When Mg on Ga's site next to N on O's site in beta-Ga2O3 (space group C2/m) (charge 0, on the O site with 3 Ga at 1.84 to 1.94 Å and the Ga site with 6 O at 1.94 to 2.07 Å, atom: Mg with 5 O at 2.00 to 2.13 Å and 1 N at 2.12 Å, part of the defect) is calculated with PBEsol ΔSCF on r2SCAN geometries (remark: such values missed their lab check, which had only other elements; the frozen core may make Mg's shifts 10 to 20% too large), the Mg 2p XPS chemical shift vs. Mg on the Ga site (q = -1) is 0.22 eV.
We ran PBE0-D3(BJ) on a saddle from the learned potential OrbMol-v2 on the gas-phase ligand exchange Ni(CH2CHCH2)Cp + Al(N(CH3)2)3 → Ni(N(CH3)2)Cp + Al(CH2CHCH2)(N(CH3)2)2 (remark: not checked against measurements; DFT didn't confirm this saddle) and found that its relative electronic energy of the singlet TS for step 1 of 2 (separated reactants taken as zero) is -3.8 kJ/mol.
We ran r2SCAN+rVV10 with PBEsol's Born charges and ε∞ on perovskite CaTiO3 with 6 Nd for Ca and 6 Al for Ti in 8 formula units (one quasi-random cell, stress-free, space group Pm, pseudocubic axes a ≤ b ≤ c, single domain at 0 K and fixed strain) (remark: this method missed its lab check; r2SCAN+rVV10 overestimates undoped CaTiO3's permittivity) and found that its directionally averaged static relative permittivity εr is 27.7, its a-axis static dielectric constant is 31.0, its total (electronic + ionic) dielectric constant along b is 26.1 and its c-axis static dielectric constant is 25.9.
When the point defect Au(In) in bixbyite In2O3 (charge +1, spin 1/2, on the In site with 6 O at a mean 2.18 Å, about Ci symmetry, nucleus: Au with 6 O at 2.03 to 2.27 Å, part of the defect and with the most spin) is calculated with PBEsol on HSE06 geometries (remark: this charge is never the stable one), the ∫(ρ↑ − ρ↓) dV over the atom's Voronoi cell is 0.352 electrons.
When a 3-atom In cluster on β-Si3N4(10-10) with 4.5 NH2 and 4.5 NH per nm² (lowest form found, unreacted with the surface) is calculated with r2SCAN+rVV10 (remark: this method missed its lab check; the flat form isn't level), the Eb = [n E_adatom/slab − E_cluster/slab − (n − 1) E_slab]/n is 0.67 eV and the Eb = (E_slab + n E_atom − E_cluster/slab)/n is 1.56 eV.
When a nearest-neighbor Al(Si)–B(C) pair in 4H-SiC (space group P63mc) (4H polytype, charge +1, spin 1/2, on the hexagonal site of Si and the quasi-cubic site of C, about Cs symmetry, nucleus: Si with 3 C at 1.87 to 1.90 Å and 1 B at 1.93 Å, 1.93 Å from the atom with the most spin) is calculated with HSE06 (remark: this charge is never the stable one; probably depends on the cell's size; the isotropic part lacks core polarization), the isotropic hyperfine interaction with the ²⁹Si nucleus is 12.4 MHz and the ²⁹Si anisotropic HFCC A_aniso (A∥ = A_iso + 2A_aniso) is 0.52 MHz.
We ran RPBE on r2SCAN geometries on He interstitial at the (112) coherent twin boundary in cubic Nb (space group Im-3m) (after sliding sideways from the ideal structure) (remark: not checked against measurements; may not be converged with the cell's size) and found that its E_seg at the near-fault site favoured by r2SCAN but not by this method, negative for binding is 0.064 eV.
We ran RPBE//rev-vdW-DF2 on cyclo-C(CHCH2)CH(O)CHCHCH adsorbed on Rh(100) (remark: the same calculation in rev-vdW-DF2 missed its lab check) and found that its E_f [CH4(g)/H2O(g)/H2(g) reference] is 8.80 eV.
When the point defect Pt(Zr) in monoclinic ZrO2 (space group P21/c) (net spin 0 μB at charge -2 and 1 μB at charge -3) is calculated with HISS (remark: one charge is never the lowest (negative U); such values missed their lab check), the E_opt (vertical), electron photoionization to the conduction band from charge -3 is 2.10 eV.
We ran TASK on Si occupying one C site near the interface between (0001)-oriented 4H-SiC and its Al2O3 overlayer (0.5 Å into the 4H-SiC from interface 2, the C face, (000-1), of 4H-SiC against Al2O3, at a site bonded to 1 O + 3 Si) (remark: one site in one model; involves a charge that breaks a bond of the interface's own; not converged with the cell's size; the same calculation in HSE06 missed its lab check) and found that its effective correlation energy U_eff at charge state 0 is 0.64 eV and its effective correlation energy U_eff at charge state -1 is 0.02 eV.
When a surface Si atom (bonded to N and 2 Si, and to F of the adsorbate; 1.6 Å below the adsorbate-free surface's top heavy atom) beside reacted XeF2 (split into Xe (with no bond to the surface) and 2 × F (on Si)) on Si(100)-2×1 surface saturated with H–Si–Si–NH2 dimers, all oriented the same way within a row (coverage 0.85 per nm²) is calculated with PBEsol ΔSCF on r2SCAN+rVV10 geometries (remark: its lab check passed, but had no case like this; other products may be lower), the Si 2p3/2 core ionization energy (relative to the vacuum level of the surface with no adsorbate, calibrated using one experimental peak) is 104.82 eV and the XPS chemical shift of Si 2p3/2 from the substrate component is 1.43 eV.
We ran HSE06 on an O atom (bonded to 1 H at 1.05 Å, 2 Hf at 2.15 Å and 1 In at 2.26 Å; bonded to the added H; 1.7 Å into the amorphous HfO2 from the interface) at Al on In's site with added H (charge +1; 1.0 Å into the amorphous HfO2 from the interface) in a stack of amorphous HfO2/amorphous In2O3 heterostructure (remark: one small model of the interface) and found that its ground-state O partial charge from intrinsic atomic orbitals is -0.75 e.
We ran PBEsol on a random distribution of interstitial carbon in orthorhombic Ni2Si (space group Pnma) (6.2 per 100 lattice sites) and found that its d_min(C–C) is 3.65 angstrom, its d_min(C–Si) is 1.82 angstrom, its d_min(C–Ni) is 1.90 angstrom, its d_min(Si–Si) is 2.86 angstrom, its d_min(Si–Ni) is 2.23 angstrom and its d_min(Ni–Ni) is 2.44 angstrom.
When a Zn atom (bonded to 4 O; 3.92 Å from the defect) at an O vacancy (charge 0; the missing O was bonded to 3 In and 1 Zn; nearest metals In at 1.7 Å, In at 2.2 Å, Zn at 2.3 Å, In at 2.7 Å and Zn at 3.4 Å) in amorphous In-Zn oxide (In:Zn = 2:1) is calculated with LAK on r2SCAN geometries (remark: such values missed their lab check; a learned potential made the glass; it may ionize in a larger cell), the ⁶⁷Zn quadrupole coupling constant (C_Q) is 24.8 MHz.
When an O atom (neighbours Ga at 1.87 Å (which has 4 O), Zn at 1.96 Å (4 O), In at 2.07 Å (4 O); 3.14 Å from the defect) at interstitial H (charge -1; as H on metal; nearest metals Zn at 1.9 Å, In at 1.9 Å, Zn at 2.2 Å, Zn at 2.5 Å and Zn at 3.2 Å) in a-In–Ga–Zn–O with cation ratio In:Ga:Zn = 1:1:4 is calculated with LAK on r2SCAN geometries (remark: such values missed their lab check; a learned potential made the glass; usually not the lowest form at this charge; includes a lasting rearrangement of the glass), the C_Q (e²qQ/h) of ¹⁷O is 4.57 MHz and the electric field gradient asymmetry parameter is 0.51.
When an O atom (bonded to 2 Ga and 1 Zn; 3.25 Å from the defect) at interstitial H (charge +1; as a hydroxyl; nearest metals Ga at 2.3 Å, Ga at 2.3 Å, Zn at 2.4 Å, Ga at 2.7 Å and Zn at 3.0 Å) in a-Ga-Zn-O (cation ratio Ga:Zn = 1:1) is calculated with r2SCAN (remark: such values missed their lab check; a learned potential made the glass; includes a lasting rearrangement of the glass), the C_Q (e²qQ/h) of ¹⁷O is 6.58 MHz and the electric field gradient asymmetry parameter is 0.22.